Calculated properties

DD-r2SCAN gives a defect pair of a Ca atom occupying an Al lattice site and a Hf atom occupying an Al lattice site in wurtzite AlN (most stable geometry for each charge state) (remark: not checked against measurements) a (0/-) acceptor level above the valence band of 5.86 eV, a linear pressure coefficient of ε(0/-1) − E_VBM of 12 meV/GPa and a d[E_C − ε(0/-1)]/dP of 31 meV/GPa.

harmonic transition-state theory on r2SCAN+rVV10//rev-vdW-DF2 predicts that the reaction Ni(tmeda)Cl2* → Ni(tmeda)Cl* + Cl* on Al/Ni-terminated NiAl(110) precovered with 5.5 C2H5 per nm² (1.64 nm² cell, tmeda: tetramethylethylenediamine) (remark: the same calculation in rev-vdW-DF2 missed its lab check on clean surfaces' barriers; the layer has a lower arrangement that the search missed; the saddle has no imaginary mode on a rigid slab; the layer rearranges into a higher form than its reference, and a lower one may exist; the search may have missed a lower arrangement of the layer; any barrier to entering the layer is left out; may be too fast, as any rise to the separated fragments isn't counted; may be bound too weakly, as this method favours another spin) has a log10 of the reactive sticking coefficient at 300 °C, neglecting site blocking by the layer of -3.1.

hybrid DFT (HSE06) predicts that an O vacancy–H complex in the interface region of Al2O3 on the As-terminated (001) surface of In0.5Ga0.5As (depth 1.0 Å into a-Al2O3 above interface 1, the upper In0.5Ga0.5As(001) face with As termination) (remark: one site in one model) has a total spin magnetization in charge state +1 of 0.00 Bohr magnetons, a shortest bond distance from the H atom, to a neighbouring Al, charge state +1 of 1.733 Å and an IAO charge on the hydrogen atom (q = +1) of -0.23 e.

harmonic transition-state theory on r2SCAN+rVV10//rev-vdW-DF2 gives CH3CH2I* → C2H5* + I* on Mo(110) precovered with 10.7 O/nm² (1.12 nm² surface supercell) (remark: the same calculation in rev-vdW-DF2 missed its lab check on clean surfaces' barriers; the layer has a lower arrangement that the search missed; the barrier may be too high, as the path starts above the reactants' lowest state; the layer rearranges into a higher form than its reference, and a lower one may exist) a log10(k_1/s⁻¹), forward step, T = 200 °C of 5.6, a log10(k_1/s⁻¹), forward step, T = 300 °C of 7.0, a log10(k_1/s⁻¹), forward step, T = 400 °C of 7.9 and a lg(k_rev/s⁻¹) at 300 °C, site-normalised, unit coverages of -6.8.

hybrid DFT (HSE06) gives a defect pair of a substitutional Ge impurity and a native C interstitial in cubic diamond (C) (charge +1, spin 1/2, about C1 symmetry, nucleus: C with 3 C at 1.30 to 1.44 Å, part of the defect and with the most spin) an A_iso(¹³C) of 109 MHz, a ¹³C anisotropic hyperfine parameter b (A∥ = a + 2b) of 62.7 MHz, a N↑ − N↓ in the atom's Voronoi cell of 0.523 electrons, a s-orbital spin population in the atom's PAW sphere of 0.026 electrons and a p-projected spin magnetization within the atom's PAW sphere of 0.334 electrons.

r2SCAN+rVV10 predicts that cation-anion co-doped m-Hf0.5Zr0.5O2 (P21/c), La on 12.5% of cation sites, F on 6.25% of anion sites (fully relaxed, single Hf14Zr14La4O60F4 SQS) has an average bond length l_av of Zr of 2.145 Å.

r2SCAN on r2SCAN+rVV10 geometries gives a freestanding (0001)-oriented film of wurtzite ZnO (P63mc, 7 cation layers thick) (2×2 cell, with 2 × (OH⁻ added on the positive face and H⁺ added on the negative face), doped with 1 Ga for Zn and 1 N for O per 36 Å² cell, dopants in the outermost cation layer at the polarization's positive face) (remark: the same calculation in r2SCAN+rVV10 missed its lab check) an E_seg of Ga from mid-film, negative = favorable of -0.346 eV per Ga.

r2SCAN on HSE06 geometries gives a defect pair of a C atom occupying an O lattice site and a La atom occupying an Al lattice site in corundum (Al2O3) (charge +1, spin 1/2, about C1 symmetry, nucleus: O with 1 C at 1.45 Å and 2 Al at 1.86 to 1.98 Å, 1.45 Å from the atom with the most spin) (remark: this charge is never the stable one) a ¹⁷O quadrupole coupling constant of -8.48 MHz and a N↑ − N↓ in the atom's Voronoi cell of 0.064 electrons.

r2SCAN+rVV10//rev-vdW-DF2 gives Al(CH3)2Cl adsorbed on Al/Sc-terminated Al3Sc(111) precovered with 16.4 Al per nm² (1.16 nm² cell) (remark: the same calculation in rev-vdW-DF2 missed its lab check on clean surfaces; the surface itself rearranges; an adsorbed state may be short-lived) an adsorption energy, with more negative values meaning stronger binding of -1.38 eV.

HSE06 on r2SCAN geometries predicts that an In atom (bonded to 5 O; 2.29 Å from the defect) at an O vacancy (charge +2; the missing O was bonded to 4 In; nearest metals In at 2.2 Å, In at 2.3 Å, In at 2.3 Å, In at 2.5 Å and In at 3.6 Å) in amorphous In-Ga mixed oxide with a molar In-to-Ga ratio of 2:1 (remark: such values missed their lab check, which had only other elements; a learned potential made the glass) has an indium-115 quadrupolar coupling C_Q of 114 MHz.

DFT-PBEsol gives the band of the antisymmetric Si-O stretch of O bonded to two Si (one mode per cell) at the reacting site before the step O-H* + O-Si(nPr)Cl2* → (O)2Si(nPr)Cl* + HCl (earlier: Si(nPr)Cl3 binds at O-H and loses Cl as HCl) on a-SiO2 (4.1 OH/nm²) (1.5 nm² supercell) (remark: not checked against measurements; one small patch, and a learned potential made the glass; rough, from few k-points) an IR intensity per cell summed over both in-plane directions of 370 km/mol.

LDA on r2SCAN+rVV10 geometries predicts that a shorted capacitor of tetragonal (P4mm) PbZr0.5Ti0.5O3 (001) between V(001) electrodes (16 cation planes thick, ending in (Zr,Ti)O2 below and PbO above, ordered alloy, bcc V strained to fit the film, single domain, at the bottom electrode) (remark: the same calculation in r2SCAN+rVV10 missed its lab check; the electrode is strained by up to 5.3%; a band edge is near the Fermi level in r2SCAN+rVV10, so carriers may spill into the film; an interface reacted; carriers spilled into the film in r2SCAN+rVV10, so barriers and fields reflect a pinned band edge, not the interface; includes any change in the interface's bonding) has a change in electron barrier height on polarisation reversal (pointing away from the electrode minus towards it) of 0.36 eV.

ωB97M-V/C-PCM//B3LYP-D4 gives the aqueous cleavage of the Si-N bond of Si(OH)3-NHSi(NH2)3 (a cluster model of silicon nitride) by HF with H3O⁺ (3 further explicit waters, etchant at 1 mol/L, its parts already together, associative path) (remark: this method missed its lab check) a Gibbs energy change ΔG for forming the prereaction complex from the separated reactants at 25 °C of -48.5 kJ/mol, a ΔG‡(TS1) vs. separated reactants (Si–F formation, 25 °C) of -30.6 kJ/mol, a Gibbs free energy at 25 °C of adduct intermediate Int1 referenced to the infinitely separated reactants of -48.0 kJ/mol, a ΔG of TS2 vs. separated reactants (H transfer, 25 °C) of -14.8 kJ/mol, a G_rel of intermediate 2 (adduct, 25 °C, reference: reactants at infinite separation) of -74.3 kJ/mol and a Gibbs free energy change from the isolated reactants to transition state 3 (silicon–nitrogen bond scission) at 25 °C of -64.4 kJ/mol.

LAK on r2SCAN geometries gives a Ga atom (bonded to 4 O at 1.80 to 1.89 Å) (the lower in coupling of 2 such) in amorphous Ga2O3 (defect-free, melt-quenched sample 7) (remark: such values missed their lab check; a learned potential made the glass) a ⁷¹Ga QCC (C_Q) of -17.2 MHz.

hybrid DFT (HSE06) gives a defect pair of a substitutional Al impurity and a C interstitial in diamond cubic Si in #227 (μ_tot(q = 0) = 1 μB, μ_tot(q = -1) = 0 μB, q = 0 in a metastable atomic configuration) (remark: from an extrapolated curve; such barriers missed their lab check, and real ones can be far lower) a classical hole-capture energy barrier from the crossing of the configuration-coordinate curves, initial charge -1 of 1.10 eV.

harmonic transition-state theory on RPBE//rev-vdW-DF2 predicts that the reaction Cu(hfac)(vtms)* → Cu(vtms)* + hfac* on Al/Cu-terminated θ-CuAl2(101) (hfac: hexafluoroacetylacetonate, vtms: vinyltrimethylsilane, SiC5H12) has a log10(k_1/s⁻¹), forward step, T = 200 °C of 13.0, a log10(k_1/s⁻¹), forward step, T = 300 °C of 13.1, a log10(k_1/s⁻¹), forward step, T = 400 °C of 13.1 and a log10 of the probability of reaction per surface impingement from the gas at 300 °C of -3.8.

DFT-PBEsol predicts that (110) cleavage through a layer of interstitial H in Fe in #229 (H coverage 4.55 atoms nm⁻² or 1 per 4 primitive 1×1 cells, no net cell charge, cleavage through a 1.97 Å interlayer gap) has a maximum local magnetic moment at a rigid opening of 0.25 Å of 2.37 Bohr magnetons, a maximum local magnetic moment at a rigid opening of 0.45 Å of 2.43 Bohr magnetons, a maximum local magnetic moment at a rigid opening of 0.53 Å of 2.45 Bohr magnetons, a maximum local magnetic moment at a rigid opening of 0.65 Å of 2.47 Bohr magnetons, a maximum local magnetic moment at a rigid opening of 0.9 Å of 2.51 Bohr magnetons and a maximum local magnetic moment at a rigid opening of 1.4 Å of 2.54 Bohr magnetons.

binary-encounter-Bethe (BEB) theory on Hartree-Fock orbitals with an ωB97M-V threshold gives gaseous SiF3(iPr-amd) (name: (N,N'-diisopropylacetamidinato)trifluorosilane) (remark: not checked against measurements) a total electron impact ionisation cross-section at 70 eV of 26.7 Å², a total electron impact ionisation cross-section at 100 eV of 27.0 Å², a total electron impact ionisation cross-section at 200 eV of 22.5 Å², a total electron impact ionisation cross-section at 500 eV of 13.8 Å² and a total electron impact ionisation cross-section at 1000 eV of 8.47 Å².

r2SCAN ΔSCF gives a Ti atom (bonded to 3 N at 2.04 to 2.10 Å and 2 O at 2.12 to 2.19 Å; 3.8 Å from the defect's centre; in the electrode's outer plane that the polarization points towards) at Cl on O's site (1.6 Å into the orthorhombic Hf0.5Zr0.5O2 from the electrode's outer plane that the polarization points towards) in a stack of orthorhombic Hf0.5Zr0.5O2 thin film between (111)-oriented TiN electrodes (remark: atoms' shifts narrowly missed their lab check; one small model of the interface; includes a wider rearrangement of the stack; atoms move off their sites; the stack's own moments are left out) a Ti 2p BE shift vs. the same atom without the defect of -0.21 eV.

r2SCAN+rVV10//rev-vdW-DF2 gives the reaction Ta(NH3)(Cp)* → Ta(NH3)* + (Cp)* on N-terminated ε-TaN(10-11) (remark: the same calculation in rev-vdW-DF2 missed its lab check; the barrier may be far too high, as the path may not begin at the reactant's lowest pose; DFT didn't follow the whole path) a barrier height from the adsorbed reactant to the transition state of 1.64 eV.

r2SCAN+rVV10 on rev-vdW-DF2 geometries gives an ordered monolayer of the phosphonic acid C4H11O3P (R-PO(OH)2 → RPO3* + H2, R = butyl) on bare Au(111) (3.43 molecules per nm², 1 per cell) (remark: this kind of calculation missed its lab check; such changes were mostly too negative; without the herringbone reconstruction) a ΔΦ of 0.47 eV.

LC-ωPBE-D3(BJ)/SMD//B3LYP-D4 predicts that the aqueous cleavage of the Si-O bond of Si(OSiH3)2(CH3)-OSiH3 (a cluster model of a low-k organosilicate) by H3PO4 (3 further explicit waters, etchant at 1 mol/L, associative path) (remark: this method missed its lab check; the change with temperature is unreliable) has a log10 of the per-bond transition state theory rate in s⁻¹ at 80 °C in 1 M etchant of -1.3 and a log10 of the per-bond transition state theory rate in s⁻¹ at 160 °C in 1 M etchant of -0.8.

r2SCAN with half a core hole predicts that an O atom (neighbours Ga at 1.88 Å (which has 4 O), Zn at 2.00 Å (4 O), In at 2.21 Å (6 O), Zn at 2.35 Å (4 O)) in In-Ga-Zn oxide (amorphous, 1:1:4 metal atomic ratio) (non-defective cell, melt-quench realization 6, spectrum broadened by 1 eV, photon energies calibrated using the experimental ZnO peak) (remark: not checked against measurements; a learned potential made the glass) has an O K-edge absorption cross section at the 1st of 4 peaks of 1.27 Mb, an O K-edge absorption cross section at the 2nd of 4 peaks of 0.79 Mb, a σ_peak (O K-edge XAS, peak 3 of 4) of 0.48 Mb and an O K-edge XAS peak cross-section (peak 4 of 4) of 0.54 Mb.

dielectric-dependent r2SCAN hybrid on r2SCAN geometries gives P_N at the perfect basal screw dislocation in GaN in #186 (Burgers vector 1/3⟨11-20⟩, line along ⟨11-20⟩, core structure: shuffle set, in the middle of a six-membered ring, one defect per 12.7 Å of line) (remark: the same calculation in r2SCAN missed its lab check in Si) an E_b to the dislocation (q = 0, E_b > 0 attractive) of 1.09 eV.

DFT (r2SCAN) gives an O atom (of a hydroxyl; neighbours Zn at 1.96 Å (which has 4 O), Zn at 2.13 Å (5 O); H at 0.970 Å; 0.97 Å from the defect) at interstitial H (charge -1; as a hydroxyl; nearest metals Zn at 2.3 Å, Zn at 2.4 Å, Ga at 2.5 Å, Ga at 2.6 Å and Zn at 2.7 Å) in In-Ga-Zn oxide (amorphous, 2:3:1 metal atomic ratio) (remark: such values missed their lab check; a learned potential made the glass; metals trap two of the electrons, and in HSE06 such forms are almost never as stable as charge +1) a ¹⁷O quadrupole coupling C_Q (eQV_zz/h) of -5.24 MHz and a η (EFG) of 0.74.

LAK on r2SCAN geometries predicts that an In atom (bonded to 6 O at 2.07 to 2.61 Å) in In-Ga-Zn oxide (amorphous, 4:1:1 metal atomic ratio) (defect-free, melt-quenched sample 5) (remark: such values missed their lab check, which had only other elements; a learned potential made the glass) has an indium-115 quadrupolar coupling C_Q of -209 MHz.

transition-state theory on r2SCAN+rVV10 gives the reaction SiH3* → SiH2* + H* (further dissociation; following SiH4 → SiH3* + H*; the grafted Si is bonded to three Cu of the surface) on uncovered Cu(111) surface (surface cell area 0.88 nm²) (remark: not checked against measurements) a decadic logarithm of the kinetic constant for passing over the barrier, k in s⁻¹, at 100 °C of 9.5, a decadic logarithm of the kinetic constant for passing over the barrier, k in s⁻¹, at 200 °C of 10.2, a decadic logarithm of the kinetic constant for passing over the barrier, k in s⁻¹, at 300 °C of 10.6 and a decadic logarithm of the kinetic constant for passing over the barrier, k in s⁻¹, at 400 °C of 10.9.

PW6B95-D3(BJ)//ωB97X-D3(BJ) predicts that the gas-phase protolysis MoHCp(CO)3 + HCOOH → Mo(HCOO)Cp(CO)3 + H2 (remark: the same calculation in ωB97M-V missed its lab check on activation energies) has a 298 K activation enthalpy for the singlet channel measured from the separated-reactant asymptote of 159.6 kJ/mol.

ωB97X-D3(BJ) predicts that the transition state of the gas-phase ligand exchange In(CH3)3 + Si(CH3)3(N(CH3)2) → In(N(CH3)2)(CH3)2 + Si(CH3)4 (on the singlet surface) has a magnitude of the imaginary wavenumber of 237 cm^-1 and a Hirshfeld partial charge summed over the first reactant's atoms of 0.04 e.

optB88-vdW//rev-vdW-DF2 predicts that H2 on nickel-terminated δ-Ni2Si(100) (axes b < a < c) with a pre-existing SiCl coverage of 5.7 per nm² (1.05 nm² surface supercell) (remark: the same calculation in rev-vdW-DF2 missed its lab check on clean surfaces) has an adsorption energy, with more negative values meaning stronger binding of -0.31 eV and an E_ads − E_ads(clean surface), positive if weaker of 0.20 eV.

r2SCAN+rVV10 + harmonic transition-state theory on rescaled r2SCAN geometries and vibrations predicts that migration of the N interstitial in WC in #187 (N on the C site with that C atom displaced, fastest direction (nearly isotropic), 1 bar N2, dilute limit, no compound formation) (remark: not checked against measurements; a lower path may have been missed) has a common logarithm of the permeability coefficient in atoms per metre per second at 100 °C of -66.7, a common logarithm of the permeability coefficient in atoms per metre per second at 400 °C of -28.7 and a common logarithm of the permeability coefficient in atoms per metre per second at 800 °C of -11.0.

DD-RSH-CAM predicts that a Sc atom occupying a Mg lattice site in ordered Mg0.75Cd0.25Te in #215 (ordered alloy) (remark: spin-orbit coupling matters here, and is left out; less sure for a partly filled d or f shell; this method missed its lab check) has a (+/0) donor level above the valence band of 2.44 eV and a (+/0) donor level below the conduction band of 0.92 eV.